DFT results

We ran r²SCAN+rVV10 on TlBiSCl2 (Pnma) and found that its pressure dependence of the mean index of refraction d⟨n⟩/dP is 56.36 10⁻³ per GPa, its highest AO figure of merit for longitudinal acoustic waves is 291.4 10⁻¹⁵ s³/kg and its max. Brillouin FOM (n⁷p²/ρv) is 1594.5 10⁻⁹ m² s/kg. We ran r²SCAN+rVV10 on RbN3 (Cmcm) and found that its pressure dependence of the mean index of refraction d⟨n⟩/dP is 30.31 10⁻³ per GPa, its maximum stress-optic constant C is 83.8 per TPa, its highest AO figure of merit for longitudinal acoustic waves is 122.18 10⁻¹⁵ s³/kg and its max. Brillouin FOM (n⁷p²/ρv) is 1316.5 10⁻⁹ m² s/kg. When TlAu(SO4)2 (C2/m) is calculated with r²SCAN+rVV10, the pressure dependence of the mean index of refraction d⟨n⟩/dP is 33.70 10⁻³ per GPa, the maximum stress-optic constant C is 48.02 per TPa, the highest AO figure of merit for longitudinal acoustic waves is 94.7 10⁻¹⁵ s³/kg and the max. Brillouin FOM (n⁷p²/ρv) is 1580.8 10⁻⁹ m² s/kg. We ran r²SCAN+rVV10 on rocksalt CsH (Fm-3m) and found that its pressure dependence of the mean index of refraction d⟨n⟩/dP is 46.01 10⁻³ per GPa, its maximum stress-optic constant C is 22.6 per TPa, its highest AO figure of merit for longitudinal acoustic waves is 36.69 10⁻¹⁵ s³/kg and its max. Brillouin FOM (n⁷p²/ρv) is 310.1 10⁻⁹ m² s/kg. We ran r²SCAN+rVV10 on Na2Tl2SiSe4 (C2/c) and found that its pressure dependence of the mean index of refraction d⟨n⟩/dP is 75.48 10⁻³ per GPa, its maximum stress-optic constant C is 98.62 per TPa, its highest AO figure of merit for longitudinal acoustic waves is 238.04 10⁻¹⁵ s³/kg and its max. Brillouin FOM (n⁷p²/ρv) is 2923 10⁻⁹ m² s/kg.